First-principles data

The reaction Si-O-H* + Sn(NMe2)4 → Si-O-Sn(NMe2)3* + HNMe2 (next cycle's ligand exchange; following O-H* + SiCl4 → O-SiCl3* + HCl and then O-SiCl3* + H2O → O-SiCl2(OH)* + HCl and then O-SiCl2(OH)* + H2O → O-SiCl(OH)2* + HCl and then O-SiCl(OH)2* + H2O → O-Si(OH)3* + HCl; the grafted Si is bonded to one O of the surface) on (101) face of α-cristobalite (SiO2) bearing 4.9 single silanols (≡Si–OH) per square nanometre (1.63 nm² cell) was studied in RPBE//r²SCAN+rVV10 (remark: not checked against measurements), where its adsorption energy before reaction (negative if bound) equals -0.14 eV, its reaction energy (from the separated reactants to the separated products) equals -0.52 eV, its reaction energy (from the separated reactants to the separated products, at the best site found) equals -0.74 eV, its reaction energy (from the separated reactants to the adsorbed products, before desorption) equals -0.19 eV and its desorption energy of the gaseous product equals -0.32 eV.